Relaxed structures from a DFT study of the In vacancy at the In core of the 90° Shockley partial in InP (F-43m)

They can include metastable forms and reference structures, such as a clean host or a free molecule. Learned potentials proposed many of the starting structures, and made any amorphous part.

The defect in the dipole's cell (In287P288, charge +1), relaxed in r2SCAN:
575
Lattice="20.4103 -20.5032 0.021 22.9027 20.5032 -0.0398 0 0 16.707" pbc="T T T"
In 23.614 -16.656 0.015
In 25.888 -13.202 0.009
P 25.874 -10.655 0.003
In 28.28 -9.831 0.004
P 28.308 -7.276 0.006
In 23.55 -6.404 0.003
In 30.707 -6.439 0.028
P 30.786 -3.872 0.011
P 37.696 -3.931 -0.003
P 23.697 -3.841 -0.003
In 26.106 -2.968 -0.007
P 19.358 -0.456 0
P 3.588 -0.426 0.034
P 36.879 2.941 -0.013
P 7.872 3.021 0.015
P 22.072 2.99 -0.004
P 15.008 3.099 0.026
In 10.237 3.881 0.004
In 17.384 3.908 0.012
In 24.493 3.869 -0.01
P 17.439 6.444 0.017
P 24.604 6.425 -0.005
P 31.885 6.372 0.032
In 12.65 7.243 -0.004
In 19.833 7.286 0.001
In 27.026 7.278 -0.003
In 34.308 7.271 -0.017
P 12.647 9.781 -0.004
P 19.841 9.834 0.006
P 27.065 9.842 -0.012
In 15.041 10.622 0.039
In 22.239 10.698 -0.011
In 29.485 10.711 -0.004
P 22.187 13.255 -0.019
P 29.465 13.281 -0.03
In 17.393 14.024 -0.004
In 24.593 14.111 -0.029
In 8.127 0.473 0.068
In 31.868 3.79 0.109
P 15.007 13.169 0.091
In 14.545 0.596 0.205
In 33.189 -3.089 0.289
P 33.938 -0.616 0.901
In 12.048 0.627 1.436
P 36.012 -0.628 1.74
P 12.728 -3.663 1.819
In 12.664 -6.255 1.969
In 15.261 -2.93 2.027
P 30.052 -0.502 2.007
In 25.382 0.442 1.995
In 40.864 0.453 2.029
In 23.23 17.514 2.042
P 22.866 20.064 2.032
P 17.626 -17.502 2.083
In 20.038 -16.646 2.093
P 19.913 -14.092 2.09
P 27.074 -14.048 2.091
In 15.026 -13.242 2.08
In 22.319 -13.241 2.099
P 15.025 -10.655 2.054
P 22.288 -10.685 2.089
P 29.452 -10.693 2.089
In 31.861 -9.907 2.101
In 17.458 -9.813 2.079
In 24.688 -9.826 2.098
In 10.214 -9.745 2.098
P 31.848 -7.37 2.099
P 24.724 -7.271 2.09
P 10.233 -7.155 2.078
P 17.507 -7.244 2.071
In 19.939 -6.404 2.083
In 27.127 -6.436 2.094
P 27.232 -3.875 2.08
P 5.23 -3.81 2.09
P 20.088 -3.841 2.083
In 36.518 -3.142 2.101
In 22.518 -2.972 2.077
In 29.627 -3.045 2.096
In 7.652 -2.913 2.121
P 15.898 -0.445 2.115
P 22.935 -0.43 2.065
In 4.788 0.431 2.137
In 18.269 0.428 2.113
P 4.369 2.973 2.088
P 11.418 3.043 2.059
P 18.506 2.982 2.095
P 25.704 2.99 2.068
In 35.547 3.73 2.074
In 28.161 3.827 2.073
In 6.712 3.918 2.09
In 13.781 3.949 2.082
In 20.9 3.856 2.09
P 35.507 6.33 2.058
P 21.004 6.412 2.089
P 28.242 6.395 2.079
P 13.841 6.476 2.101
In 30.676 7.249 2.124
In 9.062 7.27 2.055
In 16.246 7.266 2.108
In 23.406 7.283 2.085
P 16.246 9.808 2.123
P 23.438 9.842 2.08
P 30.707 9.832 2.085
In 18.637 10.664 2.097
In 25.85 10.702 2.075
P 18.588 13.216 2.094
P 25.817 13.264 2.063
In 20.974 14.089 2.073
In 28.233 14.132 2.062
P 20.842 16.646 2.053
In 34.228 -6.543 2.226
P 33.034 2.888 2.247
P 7.25 -0.376 2.276
P 34.17 -4.004 2.41
In 32.355 0.417 2.649
P 12.291 -0.422 3.806
In 11.627 -2.894 4.012
In 28.829 0.424 4.039
In 37.097 0.433 3.989
In 13.828 -9.751 4.141
P 13.85 -7.163 4.096
P 26.442 -0.447 4.133
P 39.582 -0.431 4.052
P 14.919 2.961 4.137
P 36.853 2.977 4.144
In 39.291 3.851 4.124
P 10.257 6.476 4.146
P 29.506 13.315 4.146
In 24.578 14.094 4.15
P 24.441 16.65 4.133
In 19.643 17.53 4.13
P 21.221 -17.52 4.186
In 23.616 -16.66 4.204
P 16.271 -14.089 4.165
P 23.506 -14.107 4.19
In 18.696 -13.241 4.175
In 25.898 -13.248 4.204
P 11.417 -10.669 4.177
P 18.672 -10.679 4.164
P 25.856 -10.7 4.189
In 28.26 -9.896 4.192
In 21.089 -9.832 4.176
P 28.256 -7.351 4.185
P 21.137 -7.272 4.167
In 30.664 -6.602 4.194
In 16.304 -6.363 4.16
In 23.545 -6.41 4.175
In 9.027 -6.24 4.175
P 30.645 -4.078 4.168
P 23.684 -3.852 4.164
P 37.708 -3.902 4.203
P 16.421 -3.798 4.159
P 9.06 -3.635 4.176
In 3.944 -2.994 4.174
In 18.889 -2.969 4.166
In 26.093 -2.996 4.164
P 3.549 -0.45 4.181
P 19.337 -0.435 4.245
In 1.142 0.433 4.152
In 14.687 0.389 4.187
In 21.774 0.435 4.183
P 29.354 2.946 4.183
P 22.074 2.985 4.176
P 7.867 3.097 4.169
In 17.305 3.83 4.173
In 10.249 3.942 4.162
In 24.496 3.854 4.16
P 17.407 6.386 4.19
P 24.61 6.417 4.167
P 31.877 6.356 4.236
In 19.802 7.25 4.177
In 34.307 7.246 4.153
In 12.654 7.283 4.191
In 27.031 7.28 4.164
P 12.644 9.82 4.188
P 19.828 9.804 4.18
P 27.076 9.85 4.16
In 15.052 10.612 4.22
In 22.224 10.678 4.169
In 29.499 10.734 4.166
P 22.176 13.235 4.16
In 17.397 14.044 4.189
In 31.849 3.776 4.329
P 15.03 13.151 4.269
In 8.352 0.582 4.42
In 32.929 -3.129 4.49
P 32.254 -0.638 5.127
In 10.859 0.582 5.644
P 30.175 -0.638 5.949
P 36.128 -0.5 6.132
In 40.833 0.439 6.149
P 15.043 -10.638 6.234
P 17.523 -7.248 6.237
In 12.667 -6.309 6.221
P 20.101 -3.848 6.244
P 12.733 -3.73 6.186
In 29.586 -3.134 6.242
In 25.352 0.455 6.248
P 11.427 3.021 6.206
In 13.807 3.845 6.231
In 28.124 3.853 6.245
P 35.554 6.412 6.244
In 25.84 10.679 6.248
P 25.799 13.239 6.236
In 20.974 14.094 6.246
In 28.213 14.1 6.229
P 20.837 16.654 6.221
In 23.225 17.525 6.22
P 22.87 20.078 6.203
P 17.6 -17.51 6.26
In 20.02 -16.659 6.274
P 19.902 -14.101 6.269
P 27.086 -14.079 6.3
In 22.312 -13.253 6.28
In 15.067 -13.207 6.256
P 22.277 -10.694 6.269
P 29.459 -10.717 6.286
In 31.853 -9.889 6.302
In 10.212 -9.766 6.267
In 17.473 -9.809 6.251
In 24.679 -9.839 6.277
P 24.709 -7.285 6.268
P 31.847 -7.349 6.307
P 10.226 -7.18 6.258
In 27.114 -6.466 6.274
In 19.949 -6.405 6.253
P 5.201 -3.85 6.251
P 27.194 -3.91 6.264
In 22.527 -2.982 6.255
In 36.509 -3.049 6.274
In 7.615 -2.938 6.254
In 15.229 -2.928 6.27
P 6.999 -0.451 6.35
P 22.941 -0.441 6.265
In 4.635 0.419 6.308
In 18.07 0.424 6.312
P 4.384 2.976 6.27
P 18.457 2.966 6.272
P 25.682 2.999 6.258
In 20.87 3.834 6.26
In 6.757 3.877 6.29
In 35.638 3.85 6.274
P 13.836 6.398 6.258
P 20.989 6.393 6.265
P 28.228 6.413 6.261
In 9.079 7.234 6.271
In 16.227 7.239 6.28
In 23.395 7.263 6.254
In 30.66 7.267 6.301
P 16.241 9.786 6.305
P 23.428 9.822 6.255
P 30.697 9.84 6.261
In 18.634 10.645 6.269
P 18.595 13.196 6.267
In 34.237 -6.535 6.372
P 15.595 -0.386 6.434
P 33.219 2.941 6.428
P 34.193 -3.99 6.487
In 33.847 0.464 6.819
P 10.64 -0.437 8.016
In 11.277 -2.922 8.176
In 29.128 0.433 8.192
In 37.364 0.407 8.167
P 18.67 -10.672 8.347
In 13.836 -9.781 8.335
P 21.136 -7.262 8.347
P 13.88 -7.208 8.306
In 16.325 -6.395 8.332
P 16.479 -3.838 8.32
P 23.696 -3.841 8.346
In 3.964 -2.976 8.345
In 18.926 -2.997 8.342
In 26.105 -2.969 8.343
P 19.338 -0.456 8.342
P 39.752 -0.452 8.277
P 26.64 -0.439 8.26
In 21.752 0.437 8.331
P 7.937 2.933 8.34
P 36.876 2.94 8.343
P 22.057 2.985 8.35
P 29.389 2.975 8.311
In 24.48 3.862 8.344
In 39.289 3.862 8.321
P 10.27 6.35 8.347
P 24.592 6.416 8.349
In 12.645 7.229 8.341
In 34.304 7.259 8.338
P 27.049 9.825 8.343
In 22.229 10.686 8.344
P 22.181 13.246 8.335
P 29.438 13.247 8.325
In 24.586 14.104 8.325
P 24.456 16.663 8.306
In 19.641 17.493 8.318
P 21.229 -17.522 8.363
In 23.629 -16.666 8.379
P 16.273 -14.08 8.352
P 23.516 -14.106 8.369
In 18.696 -13.233 8.356
In 25.905 -13.227 8.38
P 11.414 -10.66 8.362
P 25.879 -10.675 8.366
In 21.086 -9.823 8.354
In 28.284 -9.846 8.367
P 28.308 -7.289 8.364
In 8.947 -6.362 8.35
In 23.547 -6.403 8.354
In 30.704 -6.444 8.384
P 30.784 -3.876 8.366
P 37.695 -3.933 8.351
P 8.853 -3.81 8.354
In 1.14 0.428 8.369
In 8.241 0.357 8.412
P 14.938 3.037 8.357
In 10.314 3.781 8.358
In 17.326 3.859 8.365
P 17.418 6.406 8.368
P 31.881 6.363 8.386
In 19.813 7.264 8.355
In 27.015 7.265 8.352
P 12.646 9.769 8.351
P 19.832 9.817 8.36
In 15.038 10.616 8.391
In 29.469 10.685 8.352
P 15.006 13.164 8.445
In 17.391 14.021 8.35
P 3.579 -0.433 8.453
In 31.866 3.783 8.463
In 33.187 -3.092 8.643
In 14.448 0.53 8.603
P 33.936 -0.618 9.254
P 36.009 -0.631 10.094
In 12.009 0.213 10.115
P 12.729 -3.675 10.238
In 25.387 0.442 10.344
P 17.624 -17.502 10.438
In 20.036 -16.646 10.446
P 19.909 -14.092 10.442
In 15.025 -13.251 10.444
In 22.315 -13.24 10.446
P 15.028 -10.668 10.433
P 22.284 -10.684 10.439
P 29.457 -10.725 10.45
In 17.46 -9.821 10.437
In 24.684 -9.825 10.446
P 17.516 -7.254 10.433
P 24.722 -7.27 10.44
P 10.23 -7.164 10.435
In 19.944 -6.409 10.438
In 27.124 -6.433 10.443
In 12.659 -6.252 10.364
P 27.23 -3.873 10.431
P 5.224 -3.805 10.439
P 20.102 -3.847 10.44
In 15.25 -2.989 10.394
In 22.528 -2.973 10.431
In 29.625 -3.045 10.449
P 30.052 -0.503 10.359
P 22.942 -0.43 10.409
In 40.855 0.452 10.389
P 4.415 2.963 10.444
P 25.705 2.99 10.417
In 35.544 3.728 10.43
In 6.789 3.841 10.41
In 28.162 3.825 10.425
In 13.705 3.891 10.392
In 20.887 3.851 10.443
P 35.505 6.327 10.416
P 13.814 6.426 10.449
P 20.994 6.406 10.446
P 28.241 6.393 10.433
In 9.082 7.231 10.413
In 16.22 7.236 10.448
In 23.399 7.279 10.439
P 23.433 9.838 10.435
P 30.706 9.827 10.44
In 18.626 10.65 10.447
In 25.846 10.701 10.43
P 18.582 13.204 10.447
P 25.814 13.264 10.417
In 20.968 14.081 10.426
In 28.232 14.134 10.416
P 20.838 16.639 10.407
In 23.226 17.509 10.395
P 22.851 20.057 10.399
P 27.1 -14.109 10.453
In 31.859 -9.919 10.453
In 10.213 -9.75 10.454
P 31.846 -7.38 10.454
In 36.516 -3.145 10.454
In 7.645 -2.909 10.493
P 15.895 -0.483 10.477
In 4.878 0.426 10.513
In 18.292 0.415 10.473
P 11.414 2.815 10.459
P 18.483 2.973 10.454
In 30.675 7.245 10.479
P 16.234 9.784 10.474
In 34.225 -6.549 10.579
P 33.033 2.886 10.602
P 7.378 -0.353 10.699
P 34.168 -4.009 10.764
In 32.355 0.416 11.003
In 11.519 -2.331 12.136
In 37.089 0.431 12.343
P 39.571 -0.436 12.407
In 28.832 0.427 12.392
P 21.233 -17.518 12.532
In 23.629 -16.656 12.535
P 16.272 -14.094 12.526
P 23.504 -14.104 12.535
In 25.898 -13.253 12.53
In 18.694 -13.243 12.528
P 11.419 -10.66 12.536
P 18.675 -10.682 12.521
P 25.855 -10.704 12.532
In 28.255 -9.888 12.53
In 21.09 -9.832 12.528
In 13.827 -9.738 12.511
P 21.141 -7.273 12.522
P 28.253 -7.346 12.532
P 13.856 -7.146 12.473
In 30.663 -6.601 12.545
In 16.315 -6.368 12.519
In 23.547 -6.407 12.526
In 9.038 -6.201 12.518
P 30.644 -4.077 12.522
P 16.439 -3.805 12.521
P 23.689 -3.85 12.519
P 9.077 -3.598 12.514
In 3.946 -2.994 12.523
In 18.906 -2.979 12.523
In 26.096 -2.992 12.517
P 3.568 -0.448 12.519
P 26.446 -0.443 12.484
In 1.155 0.436 12.497
In 21.803 0.437 12.533
P 29.357 2.949 12.536
P 22.082 2.988 12.522
P 36.85 2.975 12.499
P 14.899 3.077 12.508
In 39.289 3.847 12.479
In 10.307 3.885 12.488
In 17.34 3.871 12.539
In 24.504 3.858 12.509
P 10.276 6.422 12.517
P 17.4 6.412 12.546
P 24.614 6.421 12.518
In 12.657 7.269 12.542
In 19.805 7.259 12.534
In 27.035 7.286 12.517
In 34.308 7.253 12.51
P 12.643 9.804 12.541
P 19.825 9.81 12.534
P 27.082 9.856 12.512
In 22.223 10.681 12.524
In 29.504 10.746 12.517
P 22.176 13.237 12.514
P 29.516 13.329 12.495
In 17.394 14.038 12.542
In 24.58 14.096 12.504
P 24.442 16.651 12.488
In 19.64 17.525 12.483
P 37.706 -3.908 12.556
P 19.371 -0.445 12.596
In 15.02 0.586 12.555
P 7.926 3.064 12.556
P 31.879 6.361 12.592
In 15.049 10.602 12.571
P 15.027 13.141 12.621
In 31.851 3.78 12.683
In 32.929 -3.129 12.843
In 8.552 0.616 12.907
P 32.255 -0.637 13.481
P 30.175 -0.635 14.304
P 11.066 0.655 14.272
P 12.665 -3.506 14.354
In 12.641 -6.145 14.518
P 36.126 -0.501 14.487
In 40.83 0.437 14.495
P 22.866 20.075 14.54
P 17.603 -17.513 14.61
In 20.022 -16.659 14.617
P 19.901 -14.102 14.62
P 27.079 -14.057 14.637
In 15.068 -13.204 14.613
In 22.309 -13.25 14.625
P 22.278 -10.692 14.62
P 29.455 -10.696 14.624
P 15.048 -10.634 14.591
In 17.479 -9.808 14.608
In 24.677 -9.834 14.618
In 10.223 -9.728 14.619
P 24.709 -7.28 14.618
P 17.531 -7.249 14.597
P 10.239 -7.13 14.604
In 27.113 -6.46 14.623
In 19.956 -6.408 14.61
P 20.109 -3.851 14.603
P 27.194 -3.905 14.617
P 5.209 -3.837 14.604
In 29.587 -3.131 14.595
In 36.509 -3.05 14.627
In 22.534 -2.981 14.612
In 7.628 -2.949 14.573
In 15.198 -2.922 14.595
P 22.956 -0.441 14.62
In 4.676 0.448 14.61
In 25.364 0.459 14.603
P 11.335 2.858 14.617
P 4.387 2.994 14.611
P 18.484 2.981 14.623
P 25.69 3.005 14.609
In 20.898 3.845 14.61
In 6.75 3.908 14.63
In 28.131 3.862 14.598
In 35.638 3.853 14.628
P 13.797 6.351 14.62
P 20.999 6.404 14.617
P 28.236 6.423 14.613
P 35.555 6.415 14.599
In 16.199 7.215 14.646
In 9.066 7.263 14.594
In 23.407 7.271 14.607
P 23.436 9.831 14.608
P 30.709 9.862 14.612
In 18.623 10.635 14.624
In 25.849 10.689 14.601
P 18.59 13.189 14.62
P 25.81 13.25 14.59
In 20.97 14.091 14.599
In 28.226 14.111 14.579
P 20.836 16.652 14.574
In 23.225 17.523 14.573
In 31.856 -9.886 14.651
P 31.848 -7.347 14.657
In 34.239 -6.535 14.724
P 7.065 -0.441 14.674
In 18.146 0.435 14.668
In 13.753 3.785 14.662
In 30.668 7.285 14.654
P 16.227 9.768 14.659
P 34.193 -3.991 14.839
P 15.644 -0.381 14.771
P 33.219 2.944 14.782
In 33.847 0.467 15.174
P 10.523 -0.251 16.241
In 11.306 -2.801 16.433
In 29.13 0.436 16.547
In 37.366 0.408 16.519
P 13.862 -7.15 16.594
P 39.754 -0.451 16.628
P 26.642 -0.437 16.619
P 21.221 -17.522 16.707
P 16.278 -14.081 16.704
P 23.509 -14.099 16.715
In 18.701 -13.234 16.71
P 18.675 -10.672 16.702
P 11.417 -10.643 16.71
In 21.091 -9.824 16.709
In 13.83 -9.738 16.665
P 21.14 -7.263 16.706
In 16.319 -6.376 16.675
In 8.977 -6.311 16.7
P 16.457 -3.818 16.652
P 8.896 -3.738 16.692
In 3.973 -2.973 16.699
In 18.914 -2.992 16.686
In 1.143 0.428 16.693
In 21.769 0.442 16.685
P 29.391 2.979 16.665
In 39.293 3.861 16.672
P 10.252 6.42 16.673
P 24.463 16.669 16.66
In 19.642 17.495 16.671
